DFT results

Formula  Space group  Functional  Theoretical minimum direct band gap (G0W0+SOC) [eV]  Theoretical direct QP gap minus fundamental QP gap (G_0W_0, SOC included) [eV]
ordered GeTe$_{0.5}$S$_{0.5}$  P2$_{1}$/m  G0W0@r2SCAN (with r2SCAN's spin-orbit coupling added)  1.20  0.23
double perovskite Ba2ScNbO6  Fm-3m  G0W0@r2SCAN (with r2SCAN's spin-orbit coupling added)  4.61  0.00
SnCaBa  Pnma  G0W0@r2SCAN (with r2SCAN's spin-orbit coupling added)  0.75  0.06
BiSb$_{3}$Se$_{6}$  Pmc2$_{1}$  G0W0@r2SCAN (with r2SCAN's spin-orbit coupling added)  1.24  0.00
rhombohedral SbSiTe3  R-3  G0W0@r2SCAN (with r2SCAN's spin-orbit coupling added)  0.79  0.00
PtC$_{8}$S$_{4}$F$_{12}$  P2$_{1}$/c  G0W0@r2SCAN (with r2SCAN's spin-orbit coupling added)  2.82  0.01
zinc blende ZnSe  -  G0W0@r2SCAN (with r2SCAN's spin-orbit coupling added)  2.70  0.00
SnZr$_{3}$O$_{8}$  P-43m  G0W0@r2SCAN (with r2SCAN's spin-orbit coupling added)  6.12  0.05
Sr2MgTeO6  C2/m  G0W0@r2SCAN (with r2SCAN's spin-orbit coupling added)  5.61  0.00
strontium zirconium trioxide  Pnma  G0W0@r2SCAN (with r2SCAN's spin-orbit coupling added)  5.92  0.03
BeZnTe$_{2}$  I-42d  G0W0@r2SCAN (with r2SCAN's spin-orbit coupling added)  2.95  0.06
Ca$_{5}$SrO$_{6}$  C2/m  G0W0@r2SCAN (with r2SCAN's spin-orbit coupling added)  6.60  0.32
A-lanthanum sesquioxide  -  G0W0@r2SCAN (with r2SCAN's spin-orbit coupling added)  5.89  0.15
Nb$_{4}$HfBa$_{3}$O$_{15}$  P4bm  G0W0@r2SCAN (with r2SCAN's spin-orbit coupling added)  4.08  0.07
HfAgRbTe$_{3}$  P2$_{1}$/m  G0W0@r2SCAN (with r2SCAN's spin-orbit coupling added)  0.95  0.04
HgMg$_{2}$Te$_{2}$Se  Cmc2$_{1}$  G0W0@r2SCAN (with r2SCAN's spin-orbit coupling added)  2.43  0.00
HfSr$_{6}$Se$_{8}$  Fm-3m  G0W0@r2SCAN (with r2SCAN's spin-orbit coupling added)  3.62  0.00
LaNa$_{3}$O$_{3}$  Pm-3m  G0W0@r2SCAN (with r2SCAN's spin-orbit coupling added)  2.63  0.00
ordered Cd$_{0.2}$Zn$_{0.8}$Se$_{0.8}$S$_{0.2}$  Imm2  G0W0@r2SCAN (with r2SCAN's spin-orbit coupling added)  2.53  0.00
chalcopyrite silver indium ditelluride  -  G0W0@r2SCAN (with r2SCAN's spin-orbit coupling added)  0.82  0.00
NbBiBa$_{2}$O$_{6}$  R-3  G0W0@r2SCAN (with r2SCAN's spin-orbit coupling added)  3.10  0.04
CaLu2Te4  P2/m  G0W0@r2SCAN (with r2SCAN's spin-orbit coupling added)  1.47  0.00
CdAsP  C2  G0W0@r2SCAN (with r2SCAN's spin-orbit coupling added)  1.83  0.58
ordered Hg$_{0.5}$Zn$_{0.5}$Te$_{0.25}$Se$_{0.75}$  C2  G0W0@r2SCAN (with r2SCAN's spin-orbit coupling added)  0.74  0.00
Lu$_{2}$Se$_{2}$S  Immm  G0W0@r2SCAN (with r2SCAN's spin-orbit coupling added)  2.70  0.54
Zn$_{2}$MgTe$_{3}$  Cc  G0W0@r2SCAN (with r2SCAN's spin-orbit coupling added)  2.75  0.00
C$_{2}$Te$_{2}$F$_{6}$  P2$_{1}$/c  G0W0@r2SCAN (with r2SCAN's spin-orbit coupling added)  5.03  0.02
Sb$_{3}$AsTe$_{6}$  P2$_{1}$/m  G0W0@r2SCAN (with r2SCAN's spin-orbit coupling added)  0.35  0.07
WBi$_{6}$O$_{12}$  R-3  G0W0@r2SCAN (with r2SCAN's spin-orbit coupling added)  3.38  0.39
ferroelectric lithium metatantalate  R3c  G0W0@r2SCAN (with r2SCAN's spin-orbit coupling added)  5.80  0.03
SrLa2Te4  I-42d  G0W0@r2SCAN (with r2SCAN's spin-orbit coupling added)  2.05  0.00
C$_{14}$S$_{4}$F$_{8}$  P2$_{1}$/c  G0W0@r2SCAN  4.81  0.30